Computed values

Task: estimate the r2SCAN meta-GGA result for Sc3BiSe4S2 (P21/m).
Answer: electron effective mass m* 1.40 m0

Task: estimate the r²SCAN+SOC result for the (110) facet of iridium germanide IrGe2 (Fm-3m) (12.5 Å thick) (remark: doubtful: it includes the strain energy of another functional's geometry).
Answer: surface energy 1.12 J/m²

Task: estimate the HSE06@PBE result for the indium oxide In2O3 (C2/m).
Answer: theoretical electronic band gap 2.45 eV
Measurements on In2O3 (Ia-3) find an optical gap of 3.75 eV (undoped).

Task: estimate the PET-OMat-S (machine-learned potential) result for ZrTa5Ir2 intermetallic (P-4m2).
Answer: GH 91.63 GPa, Young's modulus (Voigt–Reuss–Hill average) 240.6 GPa, frequency of the highest optical mode at Γ in the computed cell 277.3 1/cm, ΔH_mix relative to Zr3Ir (Pm-3n) and Ta3Ir (Pm-3n) 21.26 meV per atom, ν (Hill average) 0.313 and vL (polycrystal) 4.551 km/s